Compound  Symmetry  Case  Functional  Remark  Formation energy E_f [eV]
SiGe  Amm2, #38  neutral Ge vacancy defect (Vac(Ge)) (next to 2 Ge and 2 Si), biaxially strained by -1.2% in the (100) plane ({110} in cubic notation), cell of 32 atoms, germanium-rich conditions  MACE-MPA-0 (machine-learned potential)  -  2.29
SnGe2N4  P2_1/m, #11  neutral Sn vacancy defect (Vac(Sn)), relative to the pure elements, supercell of 28 atoms  SevenNet-l3i5 (machine-learned potential)  -  7.97
Ba2TaSnO6  P4/mmm  neutral Ba vacancy (site 2 of 3), 40-atom cell, from the pure elements  PBEsol  doubtful  2.38
CuGaS2  P3m1  neutral Cu vacancy, under -4.5% of biaxial strain in the (0001) plane, 36-atom cell, from the pure elements  PET-OMat-S (machine-learned potential)  -  -0.16
Hg2MgTe3  P3m1, #156  neutral Hg antisite on the Mg site (Hg(Mg)), relative to the pure elements, supercell of 24 atoms  MACE-MPA-0 (machine-learned potential)  -  1.43
NaLiNb2O6  R3, #146  neutral Na vacancy defect (Vac(Na)), relative to the pure elements, supercell of 40 atoms  SevenNet-l3i5+D3(BJ) (machine-learned potential)  -  4.57
Zn2GaAl3O8  P1, #1  neutral Al antisite on the Zn site (Al(Zn)) (site 2 of 2), relative to the pure elements, supercell of 28 atoms  PBEsol  -  -1.90
SnGeSSe3  Pm, #6  neutral Se vacancy defect (Vac(Se)) (site 2 of 6), relative to the pure elements, supercell of 24 atoms  r2SCAN+rVV10  doubtful: it includes the strain energy of another functional's geometry  1.56
GdS  Fm-3m, #225  neutral S vacancy defect (Vac(S)), 32-atom simulation cell, Gd-rich chemical potentials  PBEsol  not the ground state  0.31
InNa3O2  Pmmm, #47  neutral Na vacancy defect (Vac(Na)) (12-fold site), relative to the pure elements, supercell of 24 atoms  PBE  -  1.48
NaBH4  P42/nmc  neutral Na vacancy, 24-atom cell, from the pure elements  PBEsol  -  4.28
ZrSiC2  P3m1, #156  neutral C vacancy defect (Vac(C)) (next to 1 Si and 3 Zr), relative to the pure elements, supercell of 32 atoms  r2SCAN  -  1.47
PbCdBr4  P2/m, #10  neutral Cd vacancy defect (Vac(Cd)), relative to the pure elements, supercell of 24 atoms  LDA  -  3.66
YSc2InN4  C2/m, #12  neutral Sc antisite on the Y site (Sc(Y)), relative to the pure elements, supercell of 32 atoms  vdW-DF-cx  doubtful: it includes the strain energy of another functional's geometry  -0.20
InAlSb2  R3m, #160  neutral Al antisite on the In site (Al(In)), relative to the pure elements, supercell of 28 atoms  PBEsol  -  -0.13
NbW2SnS8  P-6m2  neutral S vacancy (site 4 of 4), 36-atom cell, from the pure elements  rev-vdW-DF2  doubtful: a reported test of magnetic order or of stability may not show what is said of it  -0.97
PbGeO4  Cmmm, #65  neutral O vacancy defect (Vac(O)) (3-fold site), relative to the pure elements, supercell of 24 atoms  PBE  doubtful  1.62
Sc3InAlN5  Imm2  neutral Sc vacancy (site 3 of 3), 30-atom cell, from the pure elements  PBEsol  doubtful: it includes the strain energy of another functional's geometry  9.47
GeO2  I4_1/amd, #141  neutral Ge vacancy defect (Vac(Ge)), 30-atom simulation cell, Ge-rich chemical potentials  PBE+D3(BJ)  doubtful: it includes the strain energy of another functional's geometry  11.03
HfZrSe4  P-3m1, #164  neutral Zr vacancy defect (Vac(Zr)), relative to the pure elements, supercell of 36 atoms  SevenNet-0+D3(BJ) (machine-learned potential)  -  6.45
ZrSnSe4  C2/m, #12  neutral Zr vacancy defect (Vac(Zr)), relative to the pure elements, supercell of 36 atoms  PBE+D3(BJ)  -  7.06
beta-KBiS2  -  neutral Ar interstitial defect (Ar(i)), relative to the pure elements, supercell of 28 atoms  r2SCAN  -  2.25
SiC  C2/m  neutral Si vacancy (4-fold site), 48-atom cell, Si-rich  MACE-MPA-0 (machine-learned potential)  -  1.32
Pb2ZrTiO6  Imm2, #44  neutral Zr antisite on the Ti site (Zr(Ti)), relative to the pure elements, supercell of 40 atoms  PBEsol  doubtful: it includes the strain energy of another functional's geometry  -1.06
Na2SrCdSb2  Pmc2_1, #26  neutral Sb vacancy defect (Vac(Sb)) (next to 2 Cd, 6 Na and 1 Sr), relative to the pure elements, supercell of 24 atoms  r2SCAN  -  2.34
Sc2AlN3  P-3m1  neutral Sc-on-Al antisite, 24-atom cell, from the pure elements  r2SCAN  doubtful: it includes the strain energy of another functional's geometry  -1.05
NaBaCeAsO6  F-43m  neutral Ce-on-Ba antisite, 40-atom cell, from the pure elements  SevenNet-l3i5 (machine-learned potential)  -  -0.93
Pb2SnO3  P2_1/m, #11  neutral Cu interstitial defect (Cu(i)), relative to the pure elements, supercell of 24 atoms  rev-vdW-DF2  -  2.04
Ta2BP  R-3m, #166  neutral Ta vacancy defect (Vac(Ta)), relative to the pure elements, supercell of 28 atoms  r2SCAN+D3(BJ)  doubtful: it includes the strain energy of another functional's geometry  4.17
Ti4H5  P-42m  neutral H vacancy (site 1 of 3), 36-atom cell, H-rich  PBE  -  0.89
TiZrCN  P4/mmm  neutral N vacancy, 32-atom cell, from the pure elements  PBEsol  -  2.62
HfMoN2  P-6m2, #187  neutral Hf vacancy defect (Vac(Hf)), relative to the pure elements, supercell of 32 atoms  r2SCAN  -  3.24